| compound | space group | theory | remark | E_f [eV/atom] |
|---|---|---|---|---|
| tetragonal TlKH2I4 | I422 | HSE06 | - | -0.6 |
| cubic Ta2Zr | Fd-3m | PBEsol | - | 0.1 |
| trigonal ordered Mg0.5Hg0.5S | P3m1 | PBEsol | - | -0.8 |
| hexagonal VTe2 | P63mc | rVV10 | - | -0.2 |
| monoclinic ordered InP0.6As0.4 | C2 | SCAN+rVV10 | - | -0.3 |
| LaCu2BiO2Se2 | P4mm | LDA | - | -1.4 |
| orthorhombic ordered MgSe0.25Te0.75 | Cmmm | mBEEF | - | -1.0 |
| orthorhombic Sn5Si2C | Cmm2 | LDA | doubtful: it includes the strain energy of another functional's geometry | 0.4 |